1. SnS-structured monolayer GeSe, armchair-direction strain of +4%, laterally clamped, geometry optimization from a polar state: r²SCAN (remark: not checked against measurements) 2D normal stress along the armchair axis (tension positive, compression negative) 0.51 N/m, σ_zigzag (2D, tension positive) 0.59 N/m